Mo₄La₅O₁₆ in P1, No. 1; r2SCAN+U; hole eff. mass (2° from [11̄0]) 1.6 m_0; hole eff. mass (3° from [110]) 8.9 m_0
MoV₃Zr₂ in R3̄m, No. 166; DFT (r2SCAN); unscreened intraband plasma energy 3.73 eV; minimum unscreened plasma energy over polarizations 3.59 eV; ħω of the lowest plasmon 10.09 eV; opaque-surface solar absorptance α_sol 36 %; visible transmittance T_vis at a film thickness of 10 nm 12 %; spectral extent of optical hyperbolicity 0.00 eV